{"formula": "PdPtSe4", "sg": "#14", "case": "(001) plane strained biaxially by +0.5%", "xc": "optB88-vdW", "V/N [Å^3/atom]": 23}
{"formula": "N2TaW", "sg": "#25", "case": "Pmm2 atomic arrangement with 17% mixed pairs", "xc": "PET-MAD-S 1.6 (machine-learned potential)", "E_rel (reference: Pmm2 ordering, 33% unlike pairs) [meV/atom]": -1.457}